Within ωB97M-V/C-PCM//B3LYP-D4, the aq. reaction producing CH3COOH + SiF3(OSiF3) from CH3C(O)OOH + SiF3(SiF3) (un-ionized molecules at 1 M in pure water, without explicit solvation) (remark: checked against only a few measurements) is found to have a free energy of reaction ΔGr (T = 25 °C) of -586.6 kJ mol⁻¹.
Within PBE0-D3(BJ)/SMD//B3LYP-D4 with 12 explicit outer waters, the aqueous equilibrium [Ce(C6H4O2)2(H2O)4]⁻ ⇌ [Ce(C6H4O2)2(OH)(H2O)]²⁻ + 2 H2O + H⁺ (ligand, in any protonation state: catecholate) (remark: the same calculation in ωB97M-V/SMD missed its lab check; the method's mean absolute error on like measurements is 2.2 log units) is found to have an acid dissociation constant (pKa) at 25 °C of 9.6.
Within HSE06, Ru_{Si} in 4H-silicon carbide (4H polytype, charge +1, spin 1/2, on the hexagonal site of Si, about C1 symmetry, nucleus: Si with 4 C at 1.88 to 1.91 Å, 3.11 Å from the atom with the most spin) (remark: sensitive to the k-mesh; the isotropic part lacks core polarization) is found to have a ²⁹Si principal hyperfine coupling constant (smallest in magnitude) of -20.0 MHz, a ²⁹Si principal hyperfine coupling constant (intermediate in magnitude) of -20.2 MHz and a ²⁹Si principal hyperfine coupling constant of largest magnitude of -32.9 MHz.
Within r2SCAN+rVV10, the band of the Zr-O stretch of OH bonded to two Zr (mixed with the bend of OH bonded to two Zr; one mode per cell) at the reacting site after the step O-H* + MoO2Cl2 → O-MoO2Cl* + HCl on (001) facet of monoclinic ZrO2 hydroxylated to 7.5 bridging OH sites per nm² (supercell cross-section 1.1 nm²) (remark: such values missed their lab check in r2SCAN+rVV10; the product may have lower forms; less sure, as it couples to atoms that were held) is found to have a harmonic vibrational frequency of 503 cm-1 and a harmonic vibrational frequency upon H-to-D isotopic substitution of 463 cm-1.
the reaction (Cp)* → cyclo[CCHCHCHCH]* + H* on Mo/N-terminated β-Mo2N(001) was studied in rev-vdW-DF2 (remark: not checked against measurements), where its ΔE_rxn (species adsorbed separately) equals -0.19 eV.
a regular C-C bond with added N near the interface of SiO2 on the polar faces of 4H-SiC (model 4) (1.1 Å into the 4H-SiC from interface 1, the Si face, (0001), of 4H-SiC against SiO2) was studied in HSE06 (remark: one site in one model; the defect moves or rebonds away from this site), where its spin-only total magnetic moment of the supercell, charge state +3 equals 0.00 μB, its shortest bond distance from the N atom, to a neighbouring C, charge state +3 equals 1.332 Å and its IAO atomic charge of N for the defect in charge state +3 equals -0.60 e.
Within RPBE//rev-vdW-DF2, B adatom on Mo(321) precovered with 16.2 B atoms per nm² (cell cross-section 1.11 nm^2) (remark: the same calculation in rev-vdW-DF2 missed its lab check on clean surfaces; the search may have missed a lower arrangement of the layer) is found to have a formation energy (reference species: BH3(g), H2(g)) of -0.89 eV and an adsorption energy penalty vs. the clean surface (positive = weaker binding) of 0.22 eV.
Within detailed balance with unit sticking on rev-vdW-DF2, Al(N(CH3)2)Cl2 adsorbed on Al/Cu-terminated θ-CuAl2(101) (remark: this method missed its lab check on binding energies) is found to have a log10(k_des/s⁻¹) at 200 °C of -4.0, a log10(k_des/s⁻¹) at 300 °C of -0.3 and a log10(k_des/s⁻¹) at 400 °C of 2.3.
Fe_{i} in AlGaSb2 [#115] (ordered phase of the alloy) was studied in DD-RSH-CAM (remark: a lower state may be missing; a further charge may be stable; this method missed its lab check), where its most positive stable charge equals 2 e and its minimum stable charge state equals 0.00 e.
Within transition-state theory on HSE06-D3(BJ)//r2SCAN+rVV10, the reaction Sn-O-H* + TiCl4 → Sn-O-TiCl3* + HCl (next cycle's ligand exchange; following O-H* + SnCl4 → O-SnCl3* + HCl and then O-SnCl3* + H2O → O-SnCl2(OH)* + HCl and then O-SnCl2(OH)* + H2O → O-SnCl(OH)2* + HCl and then O-SnCl(OH)2* + H2O → O-Sn(OH)3* + HCl; the grafted Sn is bonded to one O and one OH of the surface) on α-cristobalite SiO2(101) with 4.9 single silanols per nm² (1.63 nm² cell) (remark: r2SCAN+rVV10 missed its lab check on barriers; a lower path may exist; the products lie above the transition state; the starting surface has a lower form) is found to have a log10 of the barrier-crossing rate in s⁻¹ per vacant site from the gas phase at 400 °C and 1 Torr of 4.5, a log10 of the first-order rate constant in s⁻¹ for barrier crossing from the adsorbed state at 100 °C of 6.2, a log10 of the first-order rate constant in s⁻¹ for barrier crossing from the adsorbed state at 200 °C of 7.7, a log10 of the first-order rate constant in s⁻¹ for barrier crossing from the adsorbed state at 300 °C of 8.6 and a log10 of the first-order rate constant in s⁻¹ for barrier crossing from the adsorbed state at 400 °C of 9.2.
Within r2SCAN with a full core hole, an O atom (neighbours Zn at 2.03 Å (which has 4 O), In at 2.10 Å (5 O), Zn at 2.17 Å (5 O), In at 2.17 Å (6 O); 3.36 Å from the defect) at an O vacancy (charge 0; the missing O was bonded to 2 In and 2 Zn; nearest metals Zn at 1.4 Å, In at 1.8 Å, Zn at 1.9 Å, In at 2.5 Å and In at 3.5 Å) in amorphous indium gallium zinc oxide with an atomic ratio of In:Ga:Zn = 2:1:3 (spectrum broadened by 1 eV, photon energies calibrated using the experimental ZnO peak) (remark: not checked against measurements; a learned potential made the glass) is found to have a maximum cross-section σ_max of the 1st of 2 O K-edge absorption peaks of 0.93 Mb and a maximum cross-section σ_max of O K-edge absorption peak 2 of 2 of 0.70 Mb.
Within RPBE, Ru [Fm-3m] (in tension along [210], other stresses relaxed) (remark: not checked against measurements; in r2SCAN an instability sets in before the peak) is found to have an ε_eng at peak tensile stress of 16 %.
The band of the rock of CH3 bonded to Mg and Si (mixed with the rock of CH3 bonded to Si; the lower in wavenumber of 2 such; 2 modes per cell) at the reacting site after the step SiMe3(NMe2) → SiMe3* + NMe2* on MgO(100) (bare) (supercell cross-section 1.4 nm²) was studied in r2SCAN+rVV10 (remark: such values missed their lab check in r2SCAN+rVV10; the product may have lower forms), where its ω_harm (lowest mode of the band) equals 689 cm-1 and its ν̃_harm of the band's highest-wavenumber component equals 723 cm-1.
amorphous TiSi with one added Sb atom (optimized from starting points in the largest free-volume pockets, avg. over sites) was studied in RPBE on r2SCAN geometries (remark: the same calculation in r2SCAN missed its lab check; a learned potential made the glass; single hops understate the barrier to diffusion), where its Em of the easiest single hop equals 1.55 eV and its E_sol at the saddle point of the easiest hop, referenced to bulk Sb equals 2.68 eV.
The etch step COF2(g) → COF (on 1 As) + F (on 1 In) (COF2 breaking its C-F bond) on bare (110)-oriented In0.5Ga0.5As substrate (supercell cross-section 1.46 nm²) was studied in RPBE//r2SCAN+rVV10 (remark: not checked against measurements; the adsorbed state is a chemically bound adduct; the alloy is an ordered stand-in; the path starts from an adduct), where its energy of adsorption before reaction (negative = favourable) equals 0.21 eV.
amorphous Ta75Si25 with one added Be atom (optimized from starting points in the largest free-volume pockets, avg. over sites) was studied in r²SCAN (remark: a learned potential made the glass), where its magnetic moment on Be at the transition state for the lowest-energy-barrier hop equals 0 μB and its nearest-neighbor distance of Be at the saddle point of the lowest-barrier hop equals 2.23 Å.
Within r2SCAN+rVV10, (benzene)(1,3-cyclohexadiene)ruthenium adsorbed on W(110), with half a layer of O in threefold hollows (2×1) (coverage 0.88 per nm², intact) (remark: not checked against measurements; partly dissociated, with a bond stretched by over 18%; at best metastable, as a reacted form is lower in r2SCAN+rVV10) is found to have an Ead (negative values indicate attraction to the surface) of -0.98 eV.
Within r²SCAN, boron arsenide [#216] (constant hydrostatic P = 8 GPa, tension ∥ [111], other σij relaxed, σ and ε referenced to the state under P alone) is found to have a true stress σ at a tensile strain of 15% of 36.8 GPa, a true stress σ at a tensile strain of 17.5% of 37.2 GPa, a true stress σ at a tensile strain of 18.8% of 36.5 GPa and a true stress σ at a tensile strain of 20% of 35.4 GPa.
Within HSE06 on r2SCAN geometries, MgZnO2 (Pmc21) with Zr on 6.25% of the Mg sites (1.3×10²¹ cm⁻³) (ordered alloy, periodic array of neutral dopants, at the undoped r2SCAN lattice, no spin-orbit coupling) (remark: this method missed its lab check) is found to have an EF − E_VBM of 5.194 eV, a doping-induced increase in optical bandgap of 1.379 eV, an electron Drude effective mass of 0.560 m_e and a Drude plasma frequency of 2.55 eV.
Within RPBE, Mn substituting for Si at the Σ5 (310)[001] symmetric tilt grain boundary in fluorite CoSi2 (one solute atom per 0.89 nm²) (remark: not checked against measurements; the fracture surfaces are metastable; the host has moments that may be an artifact) is found to have a free-surface minus interface segregation energy per solute atom (Rice-Wang, negative = embrittling), with the solute at its as-cleaved surface site of -0.05 eV.
An O atom (bonded to 1 In and 2 Ga; 3.47 Å from the defect) at an O vacancy holding two H (charge +2; as one H on metal and a hydroxyl; the missing O was bonded to 1 In, 1 Ga and 1 Zn; nearest metals Zn at 1.9 Å, Ga at 1.9 Å, In at 2.3 Å, Ga at 3.3 Å and In at 3.7 Å) in amorphous indium gallium zinc oxide with an atomic ratio of In:Ga:Zn = 3:2:1 was studied in HSE06 on r2SCAN geometries (remark: such values missed their lab check; a learned potential made the glass), where its C_Q (e²qQ/h) of ¹⁷O equals 5.80 MHz.
Within HSE06 (partly with r2SCAN force constants) + T-matrix, Mn_{Ga} in gallium nitride (charge state 0, 4 unpaired spins) (remark: not checked against measurements; leaves out scattering by the defect's spin or reorientation; from a small supercell, whose images affect the defect strongly) is found to have a lowest phonon scattering resonance frequency (sharp or broad) from phase-shift analysis of 3.7 THz.
An unsupported nanowire of diameter 0.63 nm with its axis along [111], made of titanium nitride [#225] (24 atoms/cell, cell formula Ti12N12) was studied in PBEsol on rescaled r2SCAN geometries, where its maximum atomic magnetic moment equals 0.31 μB, its lowest site magnetic moment (largest moment taken as positive) equals -0.18 μB and its signed sum of atomic magnetic moments in the 24-atom cell equals 0.45 μB.
the ionizing collision of an electron with a free LaCl3(CO) molecule producing LaCl2(CO) + Cl⁺ + 2e was studied in ωB97M-V//ωB97X-D3(BJ) (remark: not checked against measurements), where its thermochemical onset at 0 K equals 17.98 eV.
The Sn_{In}-O_{i} associate in bixbyite indium(III) oxide (charge-state-specific ground-state geometry) was studied in DD-r2SCAN (remark: not checked against measurements), where its (+/-) CTL above the VBM equals 2.49 eV, its pressure coefficient of ε(+1/-1) − EV equals -3 meV/GPa and its pressure coefficient of the (+1/-1) transition level relative to the conduction band, as depth below the CBM equals 38 meV/GPa.
The reaction SiH2(g) + Cl* → SiH2Cl* (insertion in a surface bond) at a surface Sn atom next to Ge on chlorine-terminated Ge(001)-2×1 surface (periodic surface cell, 2.56 nm²) was studied in r2SCAN+rVV10 (remark: not checked against measurements; a lower path may exist), where its energy barrier measured from the adsorbed state equals 0.21 eV and its reverse barrier equals 1.61 eV.
zinc blende Al0.75Sc0.25N co-doped with 4.17% Zn and 4.17% Si on the cation sites (0 GPa, Al32Sc12Si2Zn2N48 quasirandom supercell, single configuration) was studied in r²SCAN (remark: the same calculation in HSE06 missed its lab check), where its calculated electronic band gap (counting any defect levels) equals 2.7 eV.
Within harmonic transition-state theory on r2SCAN+rVV10//rev-vdW-DF2, SiHOC(CH3)(CHC(CH3)(O))* → SiOC(CH3)(CHC(CH3)(O))* + H* on Sc/Si-terminated ScSi(010) (axes c < a < b) (remark: the same calculation in rev-vdW-DF2 missed its lab check on barriers; the barrier may be too low, as DFT didn't follow the whole path) is found to have a log10 of the forward rate constant in s⁻¹ at 200 °C of 4.7, a log10 of the forward rate constant in s⁻¹ at 300 °C of 6.3, a log10 of the forward rate constant in s⁻¹ at 400 °C of 7.3 and a log10 of the reverse reaction rate per site in s⁻¹ at unit coverages and 300 °C of 6.0.
Interstitial Ar in WO3 [P21/c] (in the growth that favours it most, with chemical potentials relative to the elements of 0 eV for Ar) was studied in r2SCAN with HSE06 band edges (remark: a lower state may be missing; not checked against measurements), where its defect formation energy at the valence band maximum (q = 0) equals 2.50 eV and its defect formation energy with EF halfway between the VBM and CBM equals 2.50 eV.
Within HSE06 on r2SCAN geometries, an O atom (neighbours Zn at 2.03 Å (which has 4 O), Zn at 2.08 Å (4 O), In at 2.09 Å (5 O), In at 2.17 Å (5 O); 3.36 Å from the defect) at an O vacancy (charge +2; the missing O was bonded to 3 In; nearest metals In at 2.0 Å, In at 2.3 Å, Zn at 3.3 Å, In at 3.3 Å and In at 3.6 Å) in amorphous indium zinc oxide with an atomic In:Zn ratio of 2:1 (remark: such values missed their lab check; a learned potential made the glass; the structure isn't a minimum in HSE06; includes a lasting rearrangement of the glass) is found to have a C_Q (e²qQ/h) of ¹⁷O of -2.73 MHz and a quadrupolar asymmetry of 0.59.
An ordered monolayer of the thiol C18H38S (R-SH → RS* + H*, R = octadecyl, H* on a surface anion) on clean hexagonal La2O3(0001) slab (2-molecule cell, 3.74 molecules/nm²) was studied in BEEF-vdW on rev-vdW-DF2 geometries (remark: this kind of calculation missed its lab check; such changes were mostly too negative; includes a rearrangement of the surface), where its ΔWF upon coating (vacuum-level offset, band bending not included) equals -0.36 eV.
The Hf_{Y}-O_{i} associate in cubic yttria (charge +1, C1 symmetry, local vibrational mode: the only one, mainly a stretch of O-O) was studied in r²SCAN (remark: its lab check passed, but had no case like this), where its isotopic shift in harmonic frequency when the defect's ¹⁶O is replaced by ¹⁸O equals -24.0 cm-1 and its change in harmonic vibrational wavenumber when one ¹⁶O located 1.48 Å from the defect's oxygen is replaced by ¹⁸O equals -26.7 cm-1.